First-principles data

[HSE06] Cs2PtF6 in P-3m1, #164: computed minimum vertical gap between the valence and conduction bands = 4.97 eV, computed fundamental gap including spin–orbit effects = 4.71 eV, computed E_g^dir (with SOC) = 4.73 eV
[r²SCAN shifted to the HSE06 gap+SOC] Tl3TaSe3S in R3m, #160: computed absorption onset relative to the band gap = 0.23 eV, optical absorption edge at 10 μm⁻¹ (direct transitions only) = 2.85 eV, direct absorption coefficient at 589 nm = 0.00 per μm, ideal solar cell efficiency for a 0.5 μm thick absorber with direct absorption only = 11.8 %
[r²SCAN] CaPdTe in P63mc: heat of formation = -1.21 eV atom⁻¹
[r²SCAN] Ca2La2N3 in C2/m: average Bader charge of Ca = 1.37 e, average Bader charge of La = 1.48 e, average Bader charge of N = -1.90 e
[r²SCAN] KPO3 in Pnma, #62: hole mass along the b-axis = 2.3 m0, hole effective mass along c = 9.9 m0, hole effective mass along the a axis = 15 m0
[r²SCAN+rVV10] PrTbH2I4 in P-6m2: Pr–H nearest-neighbor distance = 2.35 Å, Tb–H nearest-neighbor distance = 2.35 Å, Tb–I nearest-neighbor distance = 3.14 Å, Pr–I nearest-neighbor distance = 3.22 Å
[r²SCAN] Ce6BO6N3 in P21, #4: B–N nearest-neighbor distance = 1.47 Å, Ce–O nearest-neighbor distance = 2.29 Å
[r²SCAN+rVV10] BaGd2Cl8 in C2/m, #12: heat of formation = -2.77 eV atom⁻¹
[r²SCAN] Ca2Pt4GaAl3 in P-4m2, #115: interband ε_2 at 3 eV = 7.0, interband ε_2 at 5 eV = 5.7
[r²SCAN] tetragonal Heusler Pt2MnGa: worst-axis resistivity scaling figure of merit ρ_0 × λ = 22.8 ×10⁻¹⁶ Ω m², transport spin polarization = 39 %
[r²SCAN] CaYCuSe3 in P21/m, #11: hole mass along the b-axis = 0.38 m0, effective mass of holes at 19° to the bc-plane normal = 12 m0, hole effective mass at 19° from the c axis = 37 m0
[r²SCAN+rVV10 shifted to the HSE06 gap] LaSiTe3 in P21/c, #14: refractive index at 589 nm for light polarized at 3° to a = 3.51, refractive index at 589 nm for light polarized along b = 3.56, refractive index at 589 nm for light polarized nearly perpendicular to the ab plane = 3.56
[r²SCAN+U+rVV10] TiBr3 in P-1, #2: distance to the convex hull = 0.0 meV atom⁻¹, theoretical density = 4.17 g/cm^3; vs measured: TiBr3 (phase not stated): density = 4.24 g/cm³ (293 K, pycnometry)
[HSE06] Rb3Hg2Cl7 in I4/mmm, #139: computed minimum vertical gap between the valence and conduction bands = 2.99 eV, computed fundamental gap including spin–orbit effects = 1.55 eV, computed E_g^dir (with SOC) = 2.94 eV
[r²SCAN] Ni14RhPt in Amm2, #38: absolute local spin moment on Rh including SOC = 0.61 μ_B, absolute local spin moment on Pt including SOC = 0.28 μ_B, net spin magnetisation including spin-orbit coupling = 11.47 μB per formula unit
[r²SCAN] Pt5InP in P4/mmm: electric field gradient V_zz at In = 2.34 ×10²¹ V/m², EFG asymmetry parameter η at the In site = 0.00, absolute value of the nuclear quadrupole coupling constant of indium = 43.7 MHz, highest nuclear quadrupole resonance frequency of indium = 7.28 MHz, electric field gradient V_zz at P = 0.80 ×10²¹ V/m², EFG asymmetry parameter η at the P site = 0.00